r2SCAN+U predicts that monoclinic Cs8Mo3O12(AsO4) [P21, no. 4] has a formation enthalpy of -2.07 eV/atom.
r2SCAN meta-GGA predicts that triclinic Ba7MgIr8F48 [P1, no. 1] has a formation enthalpy of -2.67 eV/atom.
r2SCAN meta-GGA gives tetragonal Zr4V4Ge3Si [P4mm, no. 99] a formation enthalpy of -0.77 eV/atom.
r2SCAN+rVV10 predicts that B2 RbF has a formation enthalpy of -2.89 eV/atom. Experiment gives RbF (Fm-3m) a formation enthalpy of -549.3 kJ/mol (298 K).
r2SCAN meta-GGA gives tetragonal Mn3MoN4 [I-42m, no. 121] a formation enthalpy of -0.60 eV/atom.
r2SCAN meta-GGA predicts that K2Li2SrNiAs2S2 [Pmma] has a formation enthalpy of -1.15 eV/atom.
r2SCAN+U gives monoclinic RbBaBiF6 [Cc, no. 9] a formation enthalpy of -3.24 eV/atom.
DFT (PBEsol) gives tetragonal KZr2N3 [I4/mmm, no. 139] a formation enthalpy of -1.41 eV/atom.
r2SCAN meta-GGA predicts that Yb3AsN [Pnma] has a formation enthalpy of -1.33 eV/atom.
HSE06 hybrid DFT gives hexagonal WSi2N4 [P63/mmc, no. 194] a formation enthalpy of -1.01 eV/atom.
r2SCAN meta-GGA gives cubic HfFe [Fd-3m, no. 227] a formation enthalpy of -0.16 eV/atom.
r2SCAN+rVV10 predicts that KInF3 [P21/c] has a formation enthalpy of -2.73 eV/atom.